1. AuAsP2S7 (space group C2): SevenNet-l3i5+D3(BJ) (machine-learned potential) lowest zone-center optical phonon frequency (negative if imaginary) 42.82 cm⁻¹